Computed values

* La8CuSn2 [P-1], indium incorporated on the tin sublattice (In_Sn), 1/6 substitution: r²SCAN (remark: doubtful: the result may have an error that comes from the set-up or the analysis) mean distance between the dopant and its 11 nearest neighbours 3.535 Å
* Pd2In3 [P-3m1], Ag substituting for In (11-fold site), 1 in 27: r²SCAN mean distance between the dopant and its 11 nearest neighbours 2.987 Å, relative change in mean atomic volume -0.279 %